Q: What does r2SCAN with independent particles and r2SCAN's gap, at 486 nm give for silver zinc pyrophosphate [P4₂/mnm] (gap: own, wavelength: 486, thickness: 500)?
A: The refractive index at 486 nm, if that lies below the direct gap is 1.82 and the birefringence at 486 nm, if that lies below the direct gap is 0.017.